DFT results

We ran rVV10 on C4Te6 (P21/c) (remark: doubtful) and found that its mean distance to the closest neighbouring atom is 1.936 Å, its minimum first-shell coordination distance d$_{min}$ of Te is 2.069 Å and its longest center-to-vertex distance in the Te coordination polyhedron is 2.146 Å.
We ran OFR2 on Sb2AlNAs2 (P-3m1) and found that its ΔE$_{f}$ is 0.23 eV atom⁻¹.
When Al4GaN5 (I-4m2) is calculated with HSE12, the calculated min. direct gap is 5.014 eV.
We ran OFR2 on TaIrNi$_{2}$ (No. 123) and found that its ΔE$_{f}$ is -0.47 eV atom⁻¹.
When HfTiVTe$_{6}$ (No. 156) (+0.8% biaxial strain in the (0001) plane) is calculated with rev-vdW-DF2, the N(E) within ~0.2 eV of E$_{F}$ is 0.569 states/eV per atom, the spin polarization near E$_{F}$ is 39.93 %, the maximum local spin moment is 1.376 μ_B, the strain energy is 0.958 meV atom⁻¹ and the average in-plane normal stress (+ tensile, − compressive) is 0.693 GPa.
When Pb$_{7}$Si$_{2}$C$_{3}$ (No. 156) is calculated with PET-OMAD-S (machine-learned potential), the volume is 22.6 Å³ per atom.
When Ti$_{3}$W$_{3}$Al$_{2}$C$_{4}$ (No. 156) (+0.8% uniaxial strain along [0001]) is calculated with LDA, the volume is 11.9 Å³ per atom.
When In$_{4}$GaB$_{2}$P$_{7}$ (No. 44) (+3% biaxial strain in the (010) plane) is calculated with r2SCAN, the optical absorption threshold at 10 per micron is 2.206 eV, the R(589 nm) is 35.61 %, the refractive index at 589 nm is 3.922, the imaginary part of the refractive index at 589 nm is 0.371, the refractive index at 193 nm is 1.465 and the imaginary part of the refractive index at 193 nm is 2.653.
When Mg3HfIr8 (P3m1) (on the lattice of Mg3HfCo8) is calculated with PBEsol, the mean distance to the closest neighbouring atom is 2.472 Å and the average distance from the Ir site to the atoms in its nearest-neighbour shell is 2.494 Å.
When BaAg$_{2}$IrF$_{8}$ (No. 10) (+4.5% biaxial strain in the (100) plane, other dimensions held) is calculated with PBEsol, the magnetic moment per atom is 0.08 μB per atom.
When C5H4N2O3S2 (P-1) is calculated with HSE06+D3(BJ), the average electron effective mass is 2.49 m_0.
When C$_{2}$HgN$_{2}$O$_{2}$ (No. 12) is calculated with HSE06+D3, the average distance from the O site to the atoms in its nearest-neighbour shell is 1.184 Å.
We ran rev-vdW-DF2 on TiNiCl$_{6}$ (No. 162) and found that its volume is 22.9 Å³ per atom.
We ran PET-OMat-S (machine-learned potential) on HgMgTe$_{2}$ (No. 160) (remark: without LO-TO splitting) and found that its top zone-centre optical mode is 235 cm^-1.
We ran PBEsol on Pb$_{2}$ZrSnO$_{6}$ (No. 123) and found that its calculated min. direct gap is 2.377 eV.
When Nb3Ru (Cmcm) (+3% biaxial strain in the (001) plane, other dimensions held) is calculated with WC, the calculated band gap is 0.00 eV.
We ran PBEsol on Tl2HgSnS4 (C2) (on the lattice of Cs2HgSnS4) and found that its m$_{h}$* (harmonic average over directions) is 1.072 m_0.
We ran HISS on YRuPO (P4/nmm) (+0.5% biaxial strain in the (001) plane) and found that its N(E) within ~0.2 eV of E$_{F}$ is 0.217 states/eV per atom.
When NiGa$_{2}$S$_{4}$ (No. 12) (-4.5% biaxial strain in the (001) plane) is calculated with LDA (VWN), the magnetic moment per atom is 0.00 μB per atom.
When Fe$_{5}$Sn$_{7}$ (No. 107) is calculated with MS-PBEl (remark: doubtful: it includes the strain energy of another functional's geometry), the ΔE$_{f}$ is 0.02 eV atom⁻¹.
We ran rev-vdW-DF2 on Mo$_{3}$S$_{4}$Se$_{2}$ (No. 8) (at 4 GPa) and found that its calculated min. direct gap is 1.003 eV.
We ran rev-vdW-DF2 on S8O (Pca21) (at 6 GPa) and found that its calculated band gap is 1.58 eV.
We ran r2SCAN on InAl$_{2}$Sb$_{3}$ (No. 44) and found that its calculated band gap is 1.26 eV.
We ran PET-OMat-S (machine-learned potential) on Y$_{3}$Os$_{2}$Au (No. 123) and found that its ΔE$_{f}$ is -0.39 eV atom⁻¹.
We ran r2SCAN on Hf$_{3}$Ga$_{3}$Al$_{2}$ (No. 47) and found that its incompressibility is 113 GPa.
We ran PBEsol on MgLaPtIn$_{3}$ (No. 51) (-4.5% biaxial strain in the (001) plane, other dimensions held) and found that its N(E) within ~0.4 eV of E$_{F}$ is 0.344 states/eV per atom, its strain energy is 63.96 meV atom⁻¹ and its average in-plane normal stress (+ tensile, − compressive) is -11.25 GPa.
When CH$_{3}$SiNO (No. 62) (-1% biaxial strain in the (001) plane) is calculated with RS-DDH, the calculated min. direct gap is 9.316 eV.
When Na2Mo2O7 (P-1) is calculated with PBEsol, the Debye temperature (elastic) is 229.9 K.
We ran r2SCAN on In$_{2}$O$_{3}$ (No. 12) (at 8 GPa) and found that its m$_{h}$* (harmonic average over directions) is 1.204 m_0.
When Fe$_{4}$CoNi$_{15}$ (No. 123) is calculated with HSE06, the magnetic moment per atom is 1.40 μB per atom.
When SrInSn$_{4}$ (No. 71) is calculated with r2SCAN, the cell length a is 4.552 Å, the length of lattice vector b is 7.170 Å, the lattice constant c is 10.85 Å, the mass density is 6.351 g/cm3 and the mean distance to the closest neighbouring atom is 3.111 Å.
When Sc$_{3}$Pd$_{2}$Al$_{4}$ (No. 174) is calculated with PET-OMAD-S (machine-learned potential) (remark: without LO-TO splitting), the top zone-centre optical mode is 323 cm^-1.